Simulation summary

## Cd3Zn2S3Se2 (space group R3m), (11-20) surface plane, 4.0 Å slab
r2SCAN results
ionization energy: 6.2 eV